Computed values

With DFT (PBE), we obtain for Fe2Co4InSi (R-3m, rhombohedral) (remark: doubtful) an electronic DOS in a window of about ±0.2 eV centered on the Fermi energy of 0.510 states/eV per atom and a spin polarization P close to the Fermi level of -22.98 %. With DFT (PBE), we obtain for BaCuRuAs2 (I-4m2, tetragonal) ((001) in-plane biaxial strain of +0.5%) an electronic DOS in a window of about ±0.2 eV centered on the Fermi energy of 0.733 states/eV per atom, an elastic strain energy of 0.249 meV/atom and a mean in-plane stress (negative in compression) of 0.435 GPa. With DFT-LDA, we obtain for Sn3Ge3Si4 (Imm2, orthorhombic) (uniaxial strain ∥ [010]: +1.5%, transverse dimensions constant) an electronic DOS in a window of about ±0.2 eV centered on the Fermi energy of 0.065 states/eV per atom, an elastic strain energy of 2.226 meV/atom and a σ_uniaxial (tensile > 0) of 1.881 GPa. With revPBE, we obtain for Pb2SiGe3 (Cm, monoclinic) an electronic DOS in a window of about ±0.2 eV centered on the Fermi energy of 0.086 states/eV per atom. With DFT (PBE), we obtain for Pt5InP (P4/mmm, tetragonal) ((110) in-plane biaxial strain of +0.5%) an electronic DOS in a window of about ±0.2 eV centered on the Fermi energy of 0.201 states/eV per atom, an elastic strain energy of 0.929 meV/atom and a mean in-plane stress (negative in compression) of 1.863 GPa. Calculations on PtIr3GeSi3 (Pm, monoclinic) (+2.4% uniaxial strain parallel to [010]) with WC yield an electronic DOS in a window of about ±0.2 eV centered on the Fermi energy of 0.314 states/eV per atom. With DFT (PBE), we obtain for InGaNAs (P3m1) an electronic DOS in a window of about ±0.2 eV centered on the Fermi energy of 0.308 states/eV per atom, a G_Hill of 21.26 GPa, an E_Hill of 57.61 GPa, a C11 of 78.78 GPa, a C12 of 50.87 GPa and a C13 of 54.82 GPa. Calculations on MnCoPt6 (P4/mmm, tetragonal) (+6.75% shear, axes [001] and [100]) with DFT (PBEsol) yield an electronic DOS in a window of about ±0.2 eV centered on the Fermi energy of 1.181 states/eV per atom, a spin polarization P close to the Fermi level of -26.92 %, a maximum local spin moment of 3.674 μB, an elastic strain energy of 25.84 meV/atom and a stress in shear of 8.686 GPa. Calculations on IrCu2Al (Cmmm, orthorhombic) with DFT (PBE) yield an electronic DOS in a window of about ±0.2 eV centered on the Fermi energy of 0.566 states/eV per atom and a Fermi velocity averaged over the Fermi surface of 4.156 10⁵ m/s. With DFT (PBE), we obtain for Ag3InGa2C3 (P-62m, hexagonal) (remark: doubtful) an electronic DOS in a window of about ±0.2 eV centered on the Fermi energy of 0.120 states/eV per atom. Calculations on SnSi4CGe4 (R3m, rhombohedral) (at p = 1 GPa) with GFN1-xTB (tight binding) yield an electronic DOS in a window of about ±0.2 eV centered on the Fermi energy of 0.124 states/eV per atom. Calculations on FePtPdNi (Pmmm) (+1% uniaxial strain along [010]) with WC yield an electronic DOS in a window of about ±0.2 eV centered on the Fermi energy of 0.865 states/eV per atom, a Fermi velocity averaged over the Fermi surface of 3.147 10⁵ m/s, a spin polarization P close to the Fermi level of -53.16 % and a maximum local spin moment of 3.151 μB.